Simulation summary

RPBE gives ordered Ga₀.₅Al₀.₅As in Cc, no. 9 (remark: doubtful: it includes the strain energy of another functional's geometry) an energy relative to the ordered Cm structure of -0.056 meV per atom.
RPBE gives Ba2HfZrTe6 in P-3m1 (at 3 GPa) an average DOS within approximately ±0.2 eV of the Fermi level of 0.383 states/eV per atom.
DFT-PBE gives Cd1 Se1 Sn4 Te4 in I4mm, no. 107 a computed E_gap of 0.0 eV.
GW (G0W0 from PBE) gives Hf1 O4 Sn1 in Cmmm, no. 65 (-0.5% (001) biaxial strain) a computed E_g (direct) of 3.971 eV.